DFT results

## Fr$_3$GaO$_3$ (C2/m)
r2SCAN+rVV10 results
main component V$_{zz}$ of the EFG tensor at Ga: 8.34 ×10²¹ V/m²
EFG asymmetry parameter η at the Ga site: 0.17
magnitude of e²qQ/h at the Ga site: 34.5 MHz
max. NQR freq. (Ga): 17.3 MHz

## Ta$_2$Ni$_2$Rh (P4/mbm)
r2SCAN results
free-carrier plasma frequency: 3.35 eV
Fermi-surface rms average of v$_F$: 4.25 ×10⁵ m/s
product of resistivity and mean free path: 18.9 ×10⁻¹⁶ Ω m²
ω$_p$,min: 2.51 eV
maximum plasma frequency: 4.60 eV
ρλ along the most favorable axis: 10.1 ×10⁻¹⁶ Ω m²

## SrIr$_2$Zn$_9$ (I4$_1$/amd)
r2SCAN results
ρλ along the worst axis: 20.9 ×10⁻¹⁶ Ω m²

## CsSc(SeO$_3$)$_2$ (Pnma)
r2SCAN results
electron band mass: 2.70 m0

## PbBiInCl$_6$ (P-31c)
r2SCAN+rVV10 results
ΔE$_{hull}$: 110 meV atom⁻¹
cohesive energy: 3.01 eV per atom
mass density: 4.17 g cm⁻³
E$_{form}$ (SOC): -1.124 eV per atom

## Ca$_8$Ir$_2$Zn (Cm)
r2SCAN results
mean net atomic charge of Ca from Bader analysis: 1.14 e
mean net atomic charge of Ir from Bader analysis: -3.42 e
mean net atomic charge of Zn from Bader analysis: -2.24 e

## Ba3TeO6 (P21/c)
r2SCAN results
B/G: 3.20
longitudinal speed of sound: 4.79 km s⁻¹
v$_t$: 2.25 km s⁻¹
average speed of sound: 2.53 km s⁻¹
Debye temperature θ$_D$: 292 K
κ$_L$,min: 0.78 W/m-K

## Mg$_2$CoSn$_2$ (P2$_1$/m)
r2SCAN results
mean atoms-in-molecules (AIM) basin volume for Mg: 7.5 Å³
mean atoms-in-molecules (AIM) basin volume for Co: 18.5 Å³
mean atoms-in-molecules (AIM) basin volume for Sn: 35.8 Å³

## Ba2Pd2Cu (C2/c)
r2SCAN results
formation energy: -0.4 eV per atom

## Rb$_2$PbNiF$_6$ (Fm-3m)
r2SCAN+U shifted to the HSE06 gap results
energy at which direct absorption first reaches 10 per micrometre: 5.75 eV
direct absorption coefficient at 589 nm: 0.00 per μm
theoretical maximum power conversion efficiency of a 0.5 μm thick solar cell from direct absorption: 0.0 %

## Ba2Fe3F10 (P21/c)
r2SCAN+U results
volume scaling exponent of the magnetic moment: 0.03
K: 65.4 GPa

## CHCuN$_7$ (P2$_1$2$_1$2$_1$)
r2SCAN+rVV10 results
formation energy: 0.3 eV per atom